Calculated properties

Crystal & Case & Theory & Remark & Local s spin magnetization inside the PAW sphere [electrons] & p-electron spin moment of the atom within its PAW sphere [electrons] & d-orbital spin population in the atom's PAW sphere [electrons] \\
\hline
non-crystalline InGaZnO$_4$ formed by cooling at 270 kelvin per picosecond & Zn atom (neighbours O at 1.96, 1.99, 2.01 and 2.03 Å; H at 1.79 Å; nearest metal Ga at 3.06 Å; 1.79 Å from the defect) at interstitial H (charge 0; as H on metal; nearest metals Zn at 1.8 Å, Ga at 2.3 Å, Zn at 2.4 Å, Ga at 2.5 Å and Ga at 3.3 Å) & HSE06 on r²SCAN geometries & a learned potential made the glass; the structure isn't a minimum in HSE06; this form is never the stable one in HSE06 & -0.001 & 0.011 & 0.048 \\